DFT results

cubic Ca$_{2}$ZnPb (Fm-3m, cubic)
functional: r²SCAN
volume: 27 Å^3/atom

elpasolite Cs₂NaLaF₆
functional: r²SCAN
volume: 20 Å^3/atom

triclinic C$_{24}$H$_{32}$FeN$_{2}$O$_{10}$ (P-1, triclinic)
functional: r²SCAN+rVV10
volume: 9 Å^3/atom

cubic Mg$_{2}$Cu$_{6}$Ga$_{5}$ (Pm-3, cubic)
functional: r²SCAN
volume: 14 Å^3/atom